Computed values

YMg₅Ag [No. 63] | r²SCAN | elastic constant (C44) 20.4 GPa | elastic constant (C55) 48.0 GPa | elastic constant (C66) 32.7 GPa
Ru₄RhGa₅ [No. 123] | r²SCAN | resistivity times mean free path along worst axis 13.0 ×10⁻¹⁶ Ω m² | spin polarisation of current 0.0 %
CuPdF5 [Immm] | r²SCAN | energy above hull 63 meV/atom | cohesive energy 3.34 eV/atom | density 4.82 g/cm³
ZrTaNb₂Co₂ [No. 42] | r²SCAN | states at the Fermi level 0.94 per eV per atom
Ba3AgAu3 [Imm2] | r²SCAN | states at the Fermi level 0.65 per eV per atom
La₂Ag₃ [No. 63] | r²SCAN | mean Bader basin volume (La) 25.8 Å³ | mean Bader basin volume (Ag) 26.8 Å³
V₂AuSn [No. 139] | r²SCAN | colour CIELAB (L*) 77 | colour CIELAB (a*) 1 | colour CIELAB (b*) -1 | colour CIELAB (C*) 1
Rb2Bi2USe6 [C2/m] | r²SCAN+rVV10 | largest spin moment within a sphere 2.00 μB
YCuAsO [No. 129] | r²SCAN (remark: metallic, and in good metals electrons carry most of the heat) | bulk over shear modulus 2.60 | longitudinal sound speed 4.63 km/s | transverse sound speed 2.34 km/s | mean sound speed 2.62 km/s | Debye temperature 308 K | minimum lattice thermal conductivity 0.81 W/(m K)
TlWH₂Cl₈ [No. 2] | r²SCAN+U+rVV10 | electrons per atom (filled shells, Cl 3p) 5.3 | band centre from the valence band top (filled shells, Cl 3p) -2.64 eV
Cu2GaBSe4 [I-4] | r²SCAN | bulk modulus 81 GPa
LiBa₃IrO₆ [No. 15] | r²SCAN shifted to the HSE06 gap | refractive index at 589 nm (along b) 1.95 | refractive index at 589 nm (perpendicular to the ab plane) 2.10 | refractive index at 589 nm (along a) 2.63
MgAg5Sb [P4/mmm] | r²SCAN | electrons per atom (filled shells, Ag 4d) 9.9 | band centre from the Fermi level (filled shells, Ag 4d) -5.00 eV | electrons per atom (filled shells, Sb 5s) 1.8 | band centre from the Fermi level (filled shells, Sb 5s) -9.33 eV | electrons per atom (filled shells, Sb 5p) 3.8 | band centre from the Fermi level (filled shells, Sb 5p) -2.97 eV
Ag3SnBr2F6 [C2/m] | r²SCAN | states at the Fermi level per eV per atom of its element (Ag 4d) 0.71 | states at the Fermi level per eV per atom of its element (Sn 5s) 0.003 | states at the Fermi level per eV per atom of its element (Sn 5p) 0.009 | states at the Fermi level per eV per atom of its element (Br 4p) 0.93 | states at the Fermi level per eV per atom of its element (F 2p) 0.063
hcp lanthanum [No. 194] | r²SCAN | log moment slope with log volume 2.61 | hydrostatic bulk modulus 21.5 GPa [expt.: La (dhcp, P63/mmc): bulk modulus 24.3 GPa]
La₂NiPdC [No. 123] | r²SCAN | electrons per atom (filled shells, Pd 4d) 9.3 | band centre from the Fermi level (filled shells, Pd 4d) -3.06 eV | electrons per atom (filled shells, C 2p) 3.3 | band centre from the Fermi level (filled shells, C 2p) -3.10 eV
Ni₅Si₃ [No. 15] | r²SCAN | formation energy -0.49 eV/atom
CsAu₃S₂ [No. 164] | r²SCAN+SOC | valence spin splitting 0.00 meV | valence spin splitting coefficient α 0.00 eV Å | conduction spin splitting 0.00 meV | conduction spin splitting coefficient α 0.00 eV Å
C₁₈H₁₅FN₂O₂ [No. 2] | r²SCAN+rVV10 | distance to the next valence band 0.28 eV
ScAm(BO3)2 [R-3] | r²SCAN | site moments (Am) 5.51 μB
RbK3Mo2O8 [P-3m1] | r²SCAN | quadrupole coupling size (Mo) 1.72 MHz | highest NQR line (Mo) 0.515 MHz
Mg₂FeO₃ [No. 2] | r²SCAN+U | largest spin moment within a sphere 3.45 μB
Be₂InO₂(PO₄) [No. 15] | r²SCAN | field gradient Vzz (Be) 0.48 ×10²¹ V/m² | field gradient's asymmetry (Be) 0.14 | quadrupole coupling size (Be) 0.615 MHz | highest NQR line (Be) 0.309 MHz | field gradient Vzz (In) -10.3 ×10²¹ V/m² | field gradient's asymmetry (In) 0.87
V₂CS [No. 166] | r²SCAN+SOC | orbital moments (spins along c, V) -0.012 μB | orbital moments (spins along a, V) -0.016 μB